{"compound": "Pb3STe2", "space_group": "P-3m1", "system": "(10-10) surface, 11.7 Å film", "method": "DFT (PBE)", "specific surface energy [J/m²]": 0.33}